DFT results

With PBEsol on HSE06 geometries, we obtain for the oxygen vacancy next to titanium at the zirconium position in monoclinic zirconium oxide (P2$_1$/c, No. 14) (charge 0, spin 1, on the O site with 3 Zr at a mean 2.09 Å, about C1 symmetry, nucleus: Zr with 6 O at 2.04 to 2.16 Å, 4.14 Å from the atom with the most spin) (remark: not checked against measurements) a C$_Q$(⁹¹Zr) of -65.5 MHz.